Hg3Te2S in Imm2, #44; r²SCAN+rVV10; volume: 31.4 Å³ per atom